Computed values

[HSE06 hybrid DFT] LaPt5As (lanthanum platinum arsenide) (space group P4/mmm) (remark: doubtful: it includes the strain energy of another functional's geometry): E_form = -0.8 eV/atom
[RPA@PBEsol] intermetallic MnFePb2 (space group P4/mmm) (remark: doubtful: it includes the strain energy of another functional's geometry): E_form = 0.4 eV/atom
[WC] LiGaMn2O6 (space group R3), spins ferromagnetic (remark: doubtful: it includes the strain energy of another functional's geometry): E_form = -1.9 eV/atom
[DFT (PBEsol)] La6InSe8 (lanthanum indium selenide) (space group Fm-3m): E_form = -1.8 eV/atom
[PET-MAD-S 1.6 (machine-learned potential)] Sr3Cd2P4 (strontium cadmium phosphide) (space group C2/m): E_form = -1.0 eV/atom
[BEEF-vdW] C5H3At2N (space group Fmm2): E_form = 0.1 eV/atom
[DFT (PBEsol)] La3CuSiS7 (space group P63): E_form = -1.7 eV/atom
[DFT-LDA] RbBrF6 (space group R-3m): E_form = -1.7 eV/atom